First-principles data

gaseous MoHI3 by ωB97M-V//PBE0-D3(BJ) => energy of the BS singlet above the triplet 35.3 kJ/mol
gaseous [V(NCO)4]2 by ωB97M-V//PBE0-D3(BJ) (remark: a ground state's spin is unsure) => energy of the BS singlet above the triplet 0.5 kJ/mol